Y(OH)3 (P63/m)
functional: GGA-PBE
computed bandgap: 3.81 eV

Fe3ZrF13 (R-3m)
functional: r2SCAN meta-GGA
atomic volume: 15.2 Å3/atom